Computed values

| Crystal | System | Theory | Remark | Result |
|---|---|---|---|---|
| a bilayer of H-MoSTe (Te-Mo-S from the bottom) on WSe2 in AbA CbC stacking | sites lettered from the bottom, anions in capitals, strained to a common lattice | DFT (LDA) | not checked against measurements | energy relative to AbA BaB stacking 51.94 meV per unit cell; interlayer spacing between the facing atomic planes 3.513 Å; electrostatic potential step (vacuum above minus below) -1298.4 mV; interlayer shear mode of rigid layers 6.4 cm-1; interlayer breathing mode of rigid layers 22.4 cm-1 |
| cluster of 5 Co atoms on the clean (100) surface of distorted cubic TaN | unreacted with the surface | DFT-PBEsol | the same calculation in r2SCAN+rVV10 missed its lab check; the program warned about an electronic state; a soft, vacancy-free slab, unlike the real crystal; the flat form isn't level | energy of the heaped or upright form less the flat-lying form -0.61 eV |